a-InGaZnO4 (cooling rate 270 K/ps), H atom (neighbours Ga at 1.67 Å (which has 4 O), Zn at 1.82 Å (4 O); nearest O at 2.44 and 2.47 Å) at interstitial H (charge -1; as H on metal; nearest metals Ga at 1.7 Å, Zn at 1.8 Å, Zn at 2.6 Å, In at 3.0 Å and Ga at 3.1 Å); DFT-r2SCAN (remark: such values missed their lab check, which had only other elements; a learned potential made the glass; usually not the lowest form at this charge); quadrupole coupling C_Q of ²H: 0.067 MHz; field-gradient asymmetry η: 0.16
amorphous InGaZnO_x (In/Ga/Zn molar ratio 5/1/3), H atom (neighbours In at 1.82 Å (which has 5 O), Zn at 1.99 Å (4 O); nearest O at 2.64 and 2.67 Å) at an O vacancy holding two H (charge 0; as two H on metals; the missing O was bonded to 2 In and 1 Zn; nearest metals In at 2.1 Å, In at 2.1 Å, Zn at 2.2 Å, In at 3.2 Å and Zn at 3.2 Å); LAK on r2SCAN geometries (remark: such values missed their lab check, which had only other elements; a learned potential made the glass); quadrupole coupling C_Q of ²H: 0.054 MHz; field-gradient asymmetry η: 0.19
amorphous InGaZnO_x (In/Ga/Zn molar ratio 1/3/2), H atom (neighbours Ga at 1.69 Å (which has 3 O), Ga at 1.77 Å (3 O); nearest O at 2.50 and 2.57 Å) at an O vacancy holding one H (charge +1; as H on metal; the missing O was bonded to 3 Ga; nearest metals Ga at 1.7 Å, Ga at 1.9 Å, Ga at 2.0 Å, Zn at 3.5 Å and Zn at 3.5 Å); DFT-r2SCAN (remark: such values missed their lab check, which had only other elements; a learned potential made the glass); quadrupole coupling C_Q of ²H: 0.069 MHz; field-gradient asymmetry η: 0.20
amorphous InGaZnO_x (In/Ga/Zn molar ratio 1/4/1), H atom (neighbours Ga at 1.62 Å (which has 3 O), Ga at 2.15 Å (2 O); nearest O at 2.58 and 2.76 Å) at an O vacancy holding one H (charge -1; as H on metal; the missing O was bonded to 3 Ga; nearest metals Ga at 1.8 Å, Ga at 2.2 Å, Ga at 2.4 Å, Ga at 2.8 Å and Zn at 3.2 Å); DFT-r2SCAN (remark: such values missed their lab check, which had only other elements; a learned potential made the glass; it may ionize in a larger cell; metals trap two of the electrons, and in HSE06 such forms are almost never as stable as charge +1); quadrupole coupling C_Q of ²H: 0.059 MHz; field-gradient asymmetry η: 0.27
amorphous InGaZnO_x (In/Ga/Zn molar ratio 2/1/1), H atom (neighbours In at 1.88 Å (which has 4 O), In at 2.26 Å (5 O); nearest O at 2.74 and 2.85 Å) at an O vacancy holding two H (charge +2; as one H on metal and a hydroxyl; the missing O was bonded to 4 In; nearest metals In at 2.0 Å, In at 2.3 Å, In at 2.4 Å, In at 2.7 Å and In at 3.6 Å); LAK on r2SCAN geometries (remark: such values missed their lab check, which had only other elements; a learned potential made the glass); quadrupole coupling C_Q of ²H: 0.042 MHz; field-gradient asymmetry η: 0.35
amorphous InGaZnO_x (In/Ga/Zn molar ratio 1/2/1), H atom (neighbours Ga at 1.55 Å (which has 3 O); nearest O at 2.72 and 2.84 Å) at an O vacancy holding one H (charge +1; as H on metal; the missing O was bonded to 3 Ga; nearest metals Ga at 1.7 Å, Ga at 2.7 Å, Zn at 3.2 Å, Ga at 3.3 Å and Zn at 3.5 Å); LAK on r2SCAN geometries (remark: such values missed their lab check, which had only other elements; a learned potential made the glass); quadrupole coupling C_Q of ²H: 0.081 MHz; field-gradient asymmetry η: 0.04
amorphous In-Ga-Zn oxide (In:Ga:Zn = 2:2:1), H atom (of a hydroxyl; nearest O at 0.963 and 2.36 Å; its O has In at 2.14 Å (which has 6 O), In at 2.15 Å (5 O)) at interstitial H (charge -1; as a hydroxyl; nearest metals In at 2.6 Å, In at 2.6 Å, In at 2.8 Å, Zn at 3.1 Å and In at 3.2 Å); LAK on r2SCAN geometries (remark: such values missed their lab check, which had only other elements; a learned potential made the glass; metals trap two of the electrons, and in HSE06 such forms are almost never as stable as charge +1; includes a lasting rearrangement of the glass); quadrupole coupling C_Q of ²H: 0.311 MHz; field-gradient asymmetry η: 0.03
amorphous InGaZnO_x (In/Ga/Zn molar ratio 4/1/1), H atom (neighbours Zn at 1.65 Å (which has 3 O), Ga at 1.74 Å (4 O); nearest O at 2.40 and 2.57 Å) at interstitial H (charge -1; as H on metal; nearest metals Zn at 1.7 Å, Ga at 1.7 Å, Zn at 2.3 Å, Zn at 2.7 Å and Ga at 3.1 Å); DFT-r2SCAN (remark: such values missed their lab check, which had only other elements; a learned potential made the glass; usually not the lowest form at this charge); quadrupole coupling C_Q of ²H: 0.055 MHz; field-gradient asymmetry η: 0.66